Calculated properties

ScZrRuGa(110) [#99], slab thickness = 9.2 Å by PBEsol => density of electronic states g(E) within roughly 0.2 eV on either side of the Fermi level 0.673 states/eV per atom
half-Heusler ScPtSn(110), slab thickness = 6.7 Å by PBEsol => density of electronic states g(E) within roughly 0.2 eV on either side of the Fermi level 0.925 states/eV per atom
NbVC(010) [#12], slab thickness = 7.5 Å by PBEsol => density of electronic states g(E) within roughly 0.2 eV on either side of the Fermi level 0.763 states/eV per atom
MnPd<sub>4</sub>(110) [#87], slab thickness = 8.6 Å by HSE06 (remark: not the ground state) => density of electronic states g(E) within roughly 0.2 eV on either side of the Fermi level 0.432 states/eV per atom, spin polarization around the Fermi energy -55.47 %, largest local magnetic moment (spin contribution) 4.487 Bohr magnetons
Ta<sub>3</sub>GeSi<sub>5</sub>(001) [#5], slab thickness = 6.6 Å by r2SCAN => density of electronic states g(E) within roughly 0.2 eV on either side of the Fermi level 0.628 states/eV per atom
ordered PtGe<sub>0.5</sub>Sn<sub>0.5</sub> [#59] by PBEsol => density of electronic states g(E) within roughly 0.2 eV on either side of the Fermi level 0.364 states/eV per atom
Pt<sub>3</sub>Ag<sub>2</sub>(10-10) [#164], slab thickness = 9.5 Å by SOGGA => density of electronic states g(E) within roughly 0.2 eV on either side of the Fermi level 0.857 states/eV per atom
TiZnBi, (001) surface slab, ~14 Å thick ({001} of the parent tetragonal lattice), outermost Bi replaced by Sb by r2SCAN => density of electronic states g(E) within roughly 0.2 eV on either side of the Fermi level 0.575 states/eV per atom
SnGe3 [Imm2], (010) surface, 13.7 Å film, hydrogen-capped by LDA => density of electronic states g(E) within roughly 0.2 eV on either side of the Fermi level 0.029 states/eV per atom
Fe2CoNi [R3m], (11-20) surface, 3.7 Å film by LDA => density of electronic states g(E) within roughly 0.2 eV on either side of the Fermi level 1.386 states/eV per atom, spin polarization around the Fermi energy -73.63 %, largest local magnetic moment (spin contribution) 2.989 Bohr magnetons
LiC12 [P6/mmm], sheet, 1 layer by r2SCAN+D4 => density of electronic states g(E) within roughly 0.2 eV on either side of the Fermi level 0.160 states/eV per atom
Ti3TaIn2C2 [P3m1], (11-20) surface, 7.8 Å film by r2SCAN+SOC => density of electronic states g(E) within roughly 0.2 eV on either side of the Fermi level 0.633 states/eV per atom